{"formula": "a-In-Ga-O (cation ratio In:Ga = 1:2)", "case": "O atom (neighbours Ga at 1.80 Å (which has 4 O), In at 2.09 Å (5 O), In at 2.17 Å (6 O); 2.52 Å from the defect) at an O vacancy holding one H (charge -1; as H on metal; the missing O was bonded to 1 In and 3 Ga; nearest metals Ga at 1.4 Å, Ga at 2.0 Å, Ga at 2.3 Å, In at 3.1 Å and Ga at 3.3 Å)", "xc": "r2SCAN ΔSCF", "remark": "not checked against measurements; a learned potential made the glass; metals trap two of the electrons, and in HSE06 such forms are almost never as stable as charge +1; without the cell's charged background, about 0.2 eV higher per unit of positive charge", "core-level O 1s binding-energy shift (relative to its element's mean in the defect-free film) [eV]": -0.95}
{"formula": "reaction Al(CH3CH(CH2)CH3)(iPr-amd)* → Al(CH3CH(CH2)CH3)* + iPr-amd* on Al/Cu-terminated θ-CuAl2(101)", "case": "iPr-amd: N,N'-diisopropylacetamidinate", "xc": "optB88-vdW//rev-vdW-DF2", "remark": "this method puts whole depositions too far uphill", "reaction energy (each species adsorbed separately) [eV]": 0.53}
{"formula": "monoclinic HfO2", "sg": "P21/c", "case": "N on O's site next to a vacancy of O, on the O site with 4 Hf neighbours at a mean 2.20 Å and the O site with 4 Hf neighbours at a mean 2.20 Å, net spin 1 μB at charge 0 and 0 μB at charge -1, in a metastable form at charge 0", "xc": "HISS", "remark": "the host also self-traps holes; such values missed their lab check", "vertical emission energy if radiative (hole capture at charge -1) [eV]": 3.60, "vertical photoionization energy (hole release from charge 0) [eV]": 5.65}
{"formula": "4H-carborundum", "sg": "P6₃mc", "case": "complex of a B-for-C substitution and an As-for-Si substitution (BC–AsSi), on the quasi-cubic site of C and the quasi-cubic site of Si, net spin 1 μB at charge +1 and 0 μB at charge 0", "xc": "DFT (r2SCAN)", "remark": "one charge would lose its carrier to a band; such values missed their lab check", "emission width at 0 K (electron capture at charge +1) [eV]": 0.34}
{"formula": "ceria (CeO2)", "sg": "Fm-3m", "case": "interstitial K", "xc": "DD-RSH-CAM", "remark": "a lower state may be missing; this method missed its lab check on levels", "zero phonon line (hole capture at charge 0) [eV]": 3.36, "relaxation energy (hole capture at charge 0) [eV]": 1.02, "mean phonon energy (hole capture at charge 0) [meV]": 64, "lower bound on the Huang Rhys factor (hole capture at charge 0)": 15.8, "classical barrier to nonradiative capture (hole capture at charge 0) [eV]": 1.35, "emission peak if radiative (hole capture at charge 0) [eV]": 2.34}
{"formula": "bare β-Ga2O3(010)", "case": "C atom (in C6H16NSi; bonded to H, N and 2 C; C-N 1.51 Å, C-C 1.52 to 1.53 Å) of reacted SiH3(NiPr2) (split into C6H16NSi (on Ga and O) and H (on Ga)), coverage 0.73 per nm²", "xc": "r2SCAN ΔSCF on r2SCAN+rVV10 geometries", "remark": "its lab check passed, but had no case like this; the surface is metastable, as it has a lower form; other products may be lower", "core-level C 1s binding energy (from the vacuum level of the adsorbate-free surface, calibrated to one measured line) [eV]": 291.33}
{"formula": "amorphous SiO2 with 4.1 OH per nm²", "case": "reaction O-H* + O-SnMe(NMe2)2* → (O)2SnMe(NMe2)* + HNMe2 (later ligand exchange; following O-H* + SnMe(NMe2)3 → O-SnMe(NMe2)2* + HNMe2; the grafted Sn is bonded to one O of the surface), 1.45 nm² cell", "xc": "HSE06-D3(BJ)//r2SCAN+rVV10", "remark": "one patch of a glass that a learned potential made", "computed gap of the thin slab with its surface states (before the step) [eV]": 4.75, "highest occupied level of the slab (before the step, relative to vacuum) [eV]": -5.83, "lowest unoccupied level of the slab (before the step, relative to vacuum) [eV]": -1.09, "computed gap of the thin slab with its surface states (at the transition state) [eV]": 4.96, "computed gap of the thin slab with its surface states (after the step, with any gaseous product gone) [eV]": 4.63, "highest occupied level of the slab (after the step, with any gaseous product gone, relative to vacuum) [eV]": -6.11}
{"formula": "a-In–Ga–Zn–O with cation ratio In:Ga:Zn = 1:3:6", "case": "O atom (bonded to 1 In, 1 Ga and 2 Zn at 1.86 to 2.17 Å), defect-free, melt-quenched sample 6", "xc": "r2SCAN with semicore states", "remark": "such values missed their lab check; a learned potential made the glass", "quadrupole coupling C_Q of ¹⁷O [MHz]": 1.43}
{"formula": "NbC (niobium(IV) carbide)", "sg": "Fm3̄m", "case": "Ca-for-Nb substitution (CaNb)", "xc": "RPBE on r2SCAN geometries", "remark": "not checked against measurements; the ideal crystal is unstable in this method", "solution energy (against bulk Ca and bulk Nb) [eV]": 2.30}
{"formula": "CHCHCHCHCHCH + O → CHCHCHCHCCH + OH reaction with all species adsorbed on W(110)", "xc": "optB88-vdW//rev-vdW-DF2", "remark": "the same calculation in rev-vdW-DF2 missed its lab check", "activation barrier from the separately adsorbed reactants [eV]": 1.71}
{"formula": "H(ads) on Rh(211) predosed with B to 10.3 atoms per nm²", "case": "1.07 nm² surface supercell", "xc": "rev-vdW-DF2", "remark": "this method missed its lab check on clean surfaces", "formation energy (against H2(g)) [eV]": -0.71, "change in adsorption energy from the clean surface (positive if weaker) [eV]": -0.15}
{"formula": "elementary step H₂* → 2 H* on the Al/Ir-terminated (110) surface of IrAl bearing 2.9 preadsorbed N(CH₃)₂ per nm²", "case": "1.02 nm² surface supercell", "xc": "rev-vdW-DF2", "remark": "this method missed its lab check on clean surfaces' barriers; the saddle is mainly another motion than the bond's breaking", "activation barrier from the adsorbed reactant [eV]": 0.24, "reverse activation barrier from the separately adsorbed products [eV]": 1.60, "energy of the transition state relative to the gas-phase reactant [eV]": 0.16}
{"formula": "Ni(iPr-amd)2 adsorbed on Al/Ni-terminated NiAl(110) precovered with 12.2 Al per nm²", "case": "1.64 nm² cell, iPr-amd: N,N'-diisopropylacetamidinate", "xc": "rev-vdW-DF2", "remark": "this method missed its lab check on clean surfaces; the surface itself rearranges; it binds differently on the clean surface", "change in adsorption energy from the clean surface (positive if weaker) [eV]": -1.41}
{"formula": "otherwise clean InP(110) surface", "case": "reaction H2(g) + Cl* → H* + HCl(g) (exchange with a surface group; the molecule's H atom bonds to the surface group's Cl atom, and the rest of the molecule stays on the surface) at a surface In atom, neighbouring P atom carrying H, lateral cell area 1.47 nm²", "xc": "RPBE//r2SCAN+rVV10", "remark": "not checked against measurements; that state lies past the path's highest saddle", "adsorption energy before reaction (negative if bound) [eV]": 0.03}
{"formula": "a-In–Ga–Zn–O with cation ratio In:Ga:Zn = 2:1:2", "case": "Ga atom (bonded to 4 O; 3.44 Å from the defect) at interstitial H (charge -1; as H on metal; nearest metals Zn at 1.7 Å, Zn at 1.8 Å, In at 3.0 Å, Ga at 3.0 Å and In at 3.2 Å)", "xc": "HSE06 on r2SCAN geometries", "remark": "such values missed their lab check; a learned potential made the glass; usually not the lowest form at this charge", "quadrupole coupling C_Q of ⁷¹Ga [MHz]": 10.1}
{"formula": "the reaction 1/2 [CoCl2]2(g) + 5 SiH3Cl(g) → CoSi2(s) + 1/2 SiCl4(g) + 5/2 SiCl2(g) + 15/2 H2(g)", "xc": "ωB97M-V with measured sublimation enthalpies and rev-vdW-DF2's formation energy of the solid", "remark": "this method missed its lab check", "reaction enthalpy at 298 K [eV]": -0.13}